Calculations on a neutral Cu interstitial in Cu2As (space group P4/nmm) (24-atom cell) with PBEsol yield a DOS near EF (about ±0.4 eV) of 0.305 states/eV per atom.

With PBEsol, we obtain for Ti_Sc (site 1 of 2) in ordered Sc0.6In0.4N (space group C2/m) (1/9 substitution) an a of 10.59 Å, a b-axis length of 3.210 Å, a unit-cell edge length c of 7.837 Å, an average distance from the dopant site to its 6 nearest neighbors of 2.164 Å and a relative change in mean atomic volume of -0.969 %.

With r2SCAN, we obtain for a (111)-oriented bcc potassium metal surface (12.1 Å thick film) a DOS near EF (about ±0.2 eV) of 0.724 states/eV per atom.

Calculations on W2MoS5Te (space group Cm) with PBE+D3(BJ) (remark: doubtful) yield an electron effective mass of 0.60 m_0.